Computed values

Within HSE06 hybrid DFT, Si-site P complexed with H in the vicinity of the interface between SiO2 and basal-plane 4H-SiC (d = 5.8 Å into 4H-SiC, interface 1: SiO2/Si-face 4H-SiC(0001)) (remark: one site in one model; not checked against measurements) is found to have a dissociation energy for release of a free H atom, defect charge q = +1 in both initial and final states of -0.79 eV.